Calculated properties

| crystal | symmetry | system | functional | remark | surface energy γ [J/m²] |
|---|---|---|---|---|---|
| hexagonal IrB3(11-20) slab | P-6m2, no. 187 | t_film = 8.7 Å | r2SCAN+D3(BJ)+SOC | - | 2.39 |
| tetragonal Pd8Cr(100) slab | I4/mmm, no. 139 | t_film = 12.3 Å | PET-OMat-S (machine-learned potential) | not the ground state | 1.66 |
| MgAuIn | F-43m | (110) surface, 11.4 Å film | r2SCAN | - | 0.87 |
| trigonal Ag7Pd2(0001) slab | P-31m, no. 162 | t_film = 6.9 Å | HSE06 | doubtful: it includes the strain energy of another functional's geometry | 0.79 |
| monoclinic TiZrN(001) slab | C2/m, no. 12 | t_film = 9.9 Å | HSE06 | doubtful: it includes the strain energy of another functional's geometry | 1.85 |
| Ba4SbTe2Cl | I4/mmm | (100) surface, 10.3 Å film | N12 | doubtful: it includes the strain energy of another functional's geometry | 0.23 |
| rhombohedral ordered Mg0.25Cd0.75S0.25Te0.75(11-20) slab | R3m, no. 160 | t_film = 11.2 Å | SCAN+rVV10 | doubtful: it includes the strain energy of another functional's geometry | 0.35 |
| tetragonal SnIn2Ti5(100) slab | I4/mmm, no. 139 | t_film = 4.1 Å | HSE06 | doubtful: it includes the strain energy of another functional's geometry | 1.56 |
| tetragonal Rh2YAs2(100) slab | P4/nmm, no. 129 | t_film = 4.2 Å | r2SCAN | - | 1.06 |
| monoclinic CuNi(001) slab | C2/m, no. 12 | t_film = 15.4 Å | MEAM (force field) | - | 1.74 |
| WMo | P4/nmm | (100) surface, 4.4 Å film | HSE12s | doubtful: it includes the strain energy of another functional's geometry | 3.42 |
| SrLa5Ag6 | Cmmm | (100) surface, 8.0 Å film | r2SCAN+SOC | doubtful: it includes the strain energy of another functional's geometry | 0.79 |